Calculated properties

r²SCAN+rVV10 gives Rb(HNO₃)₃(NO₃) (space group R3) a net moment of 0.00 μB per atom.
r²SCAN+rVV10 predicts that W₃Zn₅Al₁₀ (space group P321) has a net moment of 0.00 μB per atom.
r2SCAN gives ThCoAsN (space group P4/nmm) (remark: the magnetic order is undecided) a net moment of 0.15 μB per atom.
r2SCAN gives 4H-strontium manganite a net moment of 0.00 μB per atom.
r2SCAN predicts that CsC₄Bi₂Se (space group P2/m) has a net moment of 0.00 μB per atom.
r²SCAN+rVV10 gives Li2TiAs2 (space group P-3m1) a net moment of 0.00 μB per atom.
r2SCAN predicts that CoCu₄₉Ge₆ (space group Pmm2) (remark: the magnetic order is undecided) has a net moment of 0.02 μB per atom.
HSEsol predicts that Ag₁₆PbMg₇Ge₈Se₃₂ (space group P4̄) has a net moment of 0.00 μB per atom.
r²SCAN+rVV10 predicts that La2Pd2S5 (space group P42/m) has a net moment of 0.00 μB per atom.
r2SCAN gives Th₄Ni₃Ge (space group Pmm2) (remark: the magnetic order is undecided) a net moment of 0.18 μB per atom.
HSE06 gives BiRhO₃ (space group Pnma) a net moment of 0.00 μB per atom.
HSE06 predicts that ordered LiBaAs₀.₅P₀.₅ (space group Pmmn) has a net moment of 0.00 μB per atom.
r²SCAN+rVV10 predicts that In24GeBi22Te (space group Pmm2) has a net moment of 0.00 μB per atom.
r2SCAN gives PtSnSi (space group F4̄3m) a net moment of 0.00 μB per atom.
r2SCAN predicts that LiCaZnAlO₄ (space group I4̄) has a net moment of 0.00 μB per atom.
r²SCAN+U predicts that ZnMo₂O₄ (space group Fd3̄m) has a net moment of 0.00 μB per atom.
r2SCAN gives NiIrSi₂ (space group Pmn2₁) a net moment of 0.00 μB per atom.
r2SCAN gives Nb₄Mo₃Ge (space group Im3̄m) a net moment of 0.00 μB per atom.
PBEsol predicts that Nb₄SiS₄ (space group I4/mcm) has a net moment of 0.00 μB per atom.
r2SCAN predicts that WRe₂Rh₃ (space group Pmma) has a net moment of 0.00 μB per atom.
r²SCAN+U gives CuMn₂AlO₆ (space group P1̄) (remark: the magnetic order is undecided) a net moment of 0.00 μB per atom.
r2SCAN predicts that Pd8AsS7 (space group P1) has a net moment of 0.00 μB per atom.
r2SCAN predicts that Sm₃Y₂Pt₂Pb (space group P4̄2m) (remark: 4f moments left out) has a net moment of 0.04 μB per atom.
HSE06+D3 predicts that Cs₄MgGa₂As₄ (space group I222) has a net moment of 0.00 μB per atom.
r²SCAN+U gives CoZr₄(AsO₄)₆ (space group R3̄) (remark: the magnetic order is undecided) a net moment of 0.09 μB per atom.
r2SCAN predicts that IrSiS (space group P2₁/c) has a net moment of 0.00 μB per atom.
r²SCAN+rVV10 predicts that Rb₃Na₂CuSb₂ (space group R3̄m) has a net moment of 0.00 μB per atom.
HSE06 gives Pd₂Sc₂₃Ga₇O₄₈ (space group P1) a net moment of 0.00 μB per atom.
r2SCAN gives NaNb9C6S6 (space group P-31m) a net moment of 0.00 μB per atom.
r²SCAN+U+rVV10 gives Sr₃CuO₂(O₂)₂ (space group P2₁/c) a net moment of 0.00 μB per atom.
PBEsol predicts that Zr₂Ir₃AlGe (space group R3m) has a net moment of 0.00 μB per atom.
r2SCAN gives YTiSiH (space group P4/nmm) (remark: the magnetic order is undecided) a net moment of 0.00 μB per atom.